Computed values

Formula  System  Method  Remark  Mean energy of the majority-spin Sn s level in the conduction band (above the valence band edge) [eV]  Bottom of the majority-spin Sn s level in the conduction band (above the valence band edge) [eV]  Top of the majority-spin Sn s level in the conduction band (above the valence band edge) [eV]  Filling of the majority-spin Sn s level in the conduction band [%]  Share on Sn of the majority-spin Sn s level in the conduction band [%]
Sn-doped AlAs (F-43m, 6.25% of Al sites substituted, 1.4×10²¹ cm⁻³)  periodic array of neutral dopants, at the undoped r2SCAN lattice, no spin-orbit coupling  LAK on r2SCAN geometries  not checked against measurements; its carriers are neither clearly free nor bound  2.31  2.07  2.57  62  30